[r²SCAN+rVV10] CoSi (100) on FeAs₂ (101): shortest distance across the interface = 2.27 Å, interface dipole = -0.33 eV
[DFT-r2SCAN] crystalline CrRu on amorphous Al2O3 with 7 O/nm² between them (remark: a learned potential made the glass): electrode work function (WF) after interface cleavage = 5.662 eV, work of separation W_sep without relaxation = 2.079 J/m2
[r²SCAN+rVV10] monolayer α-In2Se3 (tetrahedral In down) on Mo(111) (remark: the sheet didn't stay whole): ideal work of separation (unrelaxed) = 4.866 J/m2, monolayer–substrate separation = 1.344 Å, work function Φ of the contact = 4.135 eV, vacuum level shift on adding the 2D layer = 1.296 eV
[r²SCAN with HSE06 band edges] a-Al₂O₃ covered by crystalline AuNb, with 4.5 O/nm² at the interface (remark: a learned potential made the glass; doubtful): p-SBH = 3.628 eV
[HSE06 + spin-orbit coupling] In0.5625Al0.1875Ga0.25P/GaAs on GaAs(001): conduction band lineup (GaAs measured from In₀.₅₆₂₅Al₀.₁₈₇₅Ga₀.₂₅P) = -0.245 eV, valence band lineup (In₀.₅₆₂₅Al₀.₁₈₇₅Ga₀.₂₅P measured from GaAs) = -0.536 eV, calculated band gap of In₀.₅₆₂₅Al₀.₁₈₇₅Ga₀.₂₅P = 2.085 eV, calculated band gap of GaAs = 1.304 eV
[r²SCAN+rVV10 with HSE06 band edges] film of TlCl (110) on Y₂O₃ (110): valence band lineup (TlCl measured from Y₂O₃) = 1.32 eV, conduction band lineup (TlCl measured from Y₂O₃) = -2.09 eV
[DFT-r2SCAN] NiSi(001) film on Si(001) substrate, Pd on the Ni site at the interface, 1.12×10¹⁴ per cm² (remark: an idealized interface; this method failed its lab check): electron barrier change due to interface doping, ΦBn(doped) − ΦBn(clean) = -0.01 eV
[DFT-r2SCAN] CuSe₂/BAs (001) Schottky contact: interfacial energy γ = 0.50 J/m2
[r²SCAN+rVV10 with HSE06 band edges] Fm-3m CeO2(110) on P-4m2 AlGaAs2(100) [zincblende (110)]: valence band lineup (CeO₂ measured from AlGaAs₂) = -2.54 eV, conduction band lineup (CeO₂ measured from AlGaAs₂) = -0.81 eV
[r²SCAN with hybrid band edges] 4H-SiC channel with an a-Al₀.₈Zr₀.₂O₁.₁₆N₀.₂₉ dielectric (remark: a learned potential made the glass; this method failed a lab check: barrier for electrons): conduction-band offset ΔEc (Al₀.₈Zr₀.₂O₁.₁₆N₀.₂₉ minus 4H-SiC) = 0.517 eV
[r²SCAN+rVV10 with HSE06 band edges] Nb (110) on top of BeP₂ (111̄) (remark: this method failed a lab check: a barrier's change between two metals on one substrate): n-SBH = 0.77 eV, p-SBH = 0.78 eV
[r²SCAN+rVV10 with HSE06 band edges] Hf₃Te₂ (001) on top of BaF₂ (111) (remark: this method failed a lab check: a barrier's change between two metals on one substrate): n-SBH = 3.99 eV, p-SBH = 4.85 eV
[r²SCAN+rVV10] HfO₂ (101) (tetragonal zirconia structure) covered by Pt (001): equilibrium interfacial distance d0 = 1.67 Å
[DFT-r2SCAN] ZrIr2 on α-Ga2O3(11-20): interfacial energy γ = 0.55 J/m2
[r²SCAN with HSE06 band edges] HfGa₃/ZnSe (110) Schottky contact (remark: this method failed its lab check): n-SBH = 0.90 eV, p-SBH = 1.39 eV
[DFT-r2SCAN] a-ZrO₂ covered by Hf₃Y (remark: a learned potential made the glass; this method failed a lab check: effective work function on HfO₂): effective workfunction Φ_eff = 3.610 eV